{"compound": "Ag1 H4 N1 S4 W1", "space_group": "No. 82", "method": "rev-vdW-DF2", "median energy of the optical transitions [eV]": 4.444}
{"compound": "Cu2 Pd1 Y4 Zn1", "space_group": "No. 166", "method": "PBEsol", "density of states within about 0.2 eV of the Fermi level [states/eV per atom]": 0.612, "shear modulus (Hill average) [GPa]": 36.94, "Young's modulus (Hill average) [GPa]": 96.11, "elastic constant C11 [GPa]": 130.6, "elastic constant C12 [GPa]": 57.33, "elastic constant C13 [GPa]": 53.40}
{"compound": "CrB-type YSi", "space_group": "Cmcm", "system": "+2.25% shear strain between [001] and [010]", "method": "PBEsol", "theoretical band gap [eV]": 0.00, "experimental value": "unstrained YSi (Cmcm): band gap 0 eV (metallic, no gap)"}
{"compound": "YbLa2O4I", "space_group": "P4/mmm", "system": "+1% biaxial strain in the (001) plane", "method": "EV93", "remark": "4f levels left out", "theoretical smallest direct gap [eV]": 3.368}